Simulation summary

Q: What does TASK on r2SCAN geometries give for the P6₃mc phase of GaN with 1.39% of its nitrogen atoms replaced by chlorine (6.1×10²⁰ cm⁻³) (neutral dopants in a periodic supercell, undoped r2SCAN lattice parameters, without SOC) (remark: not checked against measurements)?
A: The Fermi level position above the CBM is 1.322 eV.

Task: estimate the LAK on r2SCAN geometries result for In2O3:Ta (Ia-3, [Ta] = 4.8×10²⁰ cm⁻³, 1.56% of In sites) (neutral dopants periodically arranged on sites of symmetry 2 with 6-fold oxygen coordination, undoped lattice constants from r2SCAN, SOC omitted) (remark: not checked against measurements; another form is close in energy, and other methods may prefer it).
Answer: Fermi energy above the conduction band edge for jellium doping of the pure host to the same electron density 1.174 eV

Task: estimate the LAK on r2SCAN geometries result for cubic BN (F-43m) containing 1.3×10²¹ cm⁻³ substitutional Se on N sites (1.56% site fraction) (neutral dopants in a periodic supercell, undoped r2SCAN lattice parameters, without SOC) (remark: not checked against measurements).
Answer: Fermi energy above the conduction band edge for jellium doping of the pure host to the same electron density 0.468 eV

Q: What does r²SCAN give for GaSb:S (F-43m, N_S = 5.5×10²⁰ cm⁻³, 3.12% of Sb sites) (periodically repeated neutral impurity, at the pure host's r2SCAN+rVV10 lattice constants, SOC not included) (remark: not checked against measurements; the sampled k-points may miss some valleys)?
A: The Fermi energy above the conduction band edge for jellium doping of the pure host to the same electron density is 0.539 eV.

Task: estimate the HSE06 on r2SCAN+rVV10 geometries result for chlorine-doped γ-InSe, R3m, with Cl substituting for 6.25% of the Se atoms (1.1×10²¹ /cm³) (bulk layered structure, periodic neutral dopants, site beside 3 In in the upper half of the layer (along z), host r2SCAN+rVV10 lattice, SOC off) (remark: not checked against measurements; the sampled k-points may miss some valleys).
Answer: Fermi energy above the conduction band edge for jellium doping of the pure host to the same electron density 0.896 eV

Q: What does HSE06 on r2SCAN geometries give for GaP:Te (F-43m, N_Te = 7.7×10²⁰ cm⁻³, 3.12% of P sites) (neutral dopants in a periodic supercell, undoped r2SCAN lattice parameters, without SOC) (remark: not checked against measurements)?
A: The rigid-band Fermi level above the CBM of the pristine host at the same electron density is 0.228 eV and the D(E_F) for rigid bands of the pure host at matched electron density is 5.3e+21 per eV per cm³.

Task: estimate the r²SCAN result for α-Ga2O3:Ce (R-3c) with 1.56% of Ga replaced by Ce (6.5 × 10^20 cm^-3) (neutral dopants in a periodic supercell, undoped r2SCAN lattice parameters, without SOC) (remark: not checked against measurements; dopant states pin the Fermi level, so the carrier count is an estimate).
Answer: Fermi level position above the CBM 0.386 eV

Q: What does LAK on r2SCAN geometries give for GaAlAs2 (P-4m2) with Si on 3.12% of the Ga sites (3.4×10²⁰ cm⁻³) (ordered alloy, periodic array of neutral dopants, at the undoped r2SCAN lattice, no spin-orbit coupling) (remark: not checked against measurements; the band is ill-defined at some k-points; the sampled k-points may miss some valleys)?
A: The Fermi level position above the CBM is 0.297 eV.